{"compound": "cubic TiZn2", "space_group": "Fd-3m", "system": "Fd-3m symmetry before optimization", "method": "PET-OMat-S (machine-learned potential)", "K0 [GPa]": 101}
{"compound": "rhombohedral YAl4N5", "space_group": "R-3m", "method": "PET-OMat-S (machine-learned potential)", "K0 [GPa]": 209}
{"compound": "PtIr3SiGe3", "space_group": "Pm", "method": "SevenNet-l3i5 (machine-learned potential)", "K0 [GPa]": 173}
{"compound": "trigonal SnGe7Si4", "space_group": "P3m1", "method": "GFN1-xTB (tight binding)", "K0 [GPa]": 70}
{"compound": "In4AlBPAs5", "space_group": "Cm", "method": "PET-MAD-S 1.6 (machine-learned potential)", "K0 [GPa]": 65}
{"compound": "hexagonal platinum monosilicide", "space_group": "P6_3mc", "method": "PBE", "K0 [GPa]": 102}
{"compound": "cubic Ga3YN4", "space_group": "P-43m", "method": "GFN1-xTB (tight binding)", "K0 [GPa]": 82}
{"compound": "Al2AsP", "space_group": "R3m", "method": "PET-OMAD-S (machine-learned potential)", "K0 [GPa]": 76}
{"compound": "tetragonal HfSiS", "space_group": "P4/nmm", "method": "PET-OMat-S (machine-learned potential)", "K0 [GPa]": 132}
{"compound": "monoclinic Ge6SSe3Te2", "space_group": "C2/m", "method": "PBEsol", "K0 [GPa]": 60}
{"compound": "trigonal In2AuSb3", "space_group": "P-3m1", "method": "PET-OMat-S (machine-learned potential)", "K0 [GPa]": 46}
{"compound": "cubic NiCo2Te4", "space_group": "Fd-3m", "method": "LDA", "K0 [GPa]": 106}
{"compound": "trigonal elemental sulfur", "space_group": "P3_221", "method": "PBEsol", "K0 [GPa]": 16, "lab value": "S (amorphous, glassy): bulk modulus = 7.9 GPa (273 K)"}
{"compound": "trigonal BaCa2Sb2", "space_group": "P-3m1", "system": "lattice parameters set to BaCa2Bi2 values", "method": "PET-OMat-S (machine-learned potential)", "K0 [GPa]": 24}
{"compound": "rhombohedral PdCo3", "space_group": "R-3m", "method": "MACE-MPA-0 (machine-learned potential)", "K0 [GPa]": 188}
{"compound": "Cd2PbP2", "space_group": "P-4m2", "system": "on the lattice of Mg2PbP2", "method": "PET-MAD-S 1.6 (machine-learned potential)", "K0 [GPa]": 75}
{"compound": "trigonal InGaAlAs3", "space_group": "P3m1", "method": "PET-MAD-S 1.6 (machine-learned potential)", "K0 [GPa]": 62}
{"compound": "monoclinic HfZrSi8C10", "space_group": "Cm", "method": "PET-OMat-S (machine-learned potential)", "K0 [GPa]": 186}
{"compound": "rhombohedral ZnHgSeTe", "space_group": "R3m", "method": "Stillinger-Weber (force field)", "K0 [GPa]": 55}
{"compound": "tetragonal Fe2CoNi5", "space_group": "P4/mmm", "method": "EAM (force field)", "K0 [GPa]": 160}
{"compound": "L12 TiPd3", "space_group": "Pm-3m", "method": "PBEsol", "K0 [GPa]": 208}
{"compound": "rhombohedral ordered HgS0.6Se0.4", "space_group": "R3m", "method": "LDA", "K0 [GPa]": 61}
{"compound": "orthorhombic ZrWCu6", "space_group": "Pmm2", "method": "EAM (force field)", "K0 [GPa]": 101}
{"compound": "hexagonal ordered GaTe0.75Se0.25", "space_group": "P-6m2", "method": "PET-MAD-S 1.6+D3(BJ) (machine-learned potential)", "K0 [GPa]": 28}
{"compound": "rhombohedral CaZn5O6", "space_group": "R3", "method": "PBEsol", "K0 [GPa]": 124}
{"compound": "orthorhombic NiAgCu2", "space_group": "Pmm2", "method": "PET-OMat-S (machine-learned potential)", "K0 [GPa]": 136}
{"compound": "KF", "space_group": "Fm-3m", "method": "PBEsol", "K0 [GPa]": 34, "lab value": "bulk modulus = 30.5 GPa (rocksalt, 293 K)"}
{"compound": "cubic ordered Sn0.125Si0.875", "space_group": "P-43m", "system": "lattice parameters set to GeSi7 values", "method": "PET-OMat-S (machine-learned potential)", "K0 [GPa]": 99}
{"compound": "rhombohedral KScPBr", "space_group": "R3m", "method": "PBE", "K0 [GPa]": 34}
{"compound": "orthorhombic Ga3PAs2", "space_group": "Imm2", "system": "lattice parameters set to In3PAs2 values", "method": "PET-MAD-S 1.6 (machine-learned potential)", "K0 [GPa]": 25}
{"compound": "bcc wolfram", "method": "PBE", "K0 [GPa]": 304, "lab value": "bulk modulus = 308 GPa (bcc)"}
{"compound": "tetragonal Ba6ZrSnO2", "space_group": "P4/mmm", "method": "SevenNet-0 (machine-learned potential)", "K0 [GPa]": 40}